Formula & Symmetry & Case & Theory & Result \\
\hline
cubic perovskite LiBaH$_{3}$ & - & (100)-oriented surface & r2SCAN & surface energy 0.68 J/m2 \\
CoSbSe & P213 & - & r2SCAN+rVV10 & shear modulus 88 GPa; Young's modulus 210 GPa \\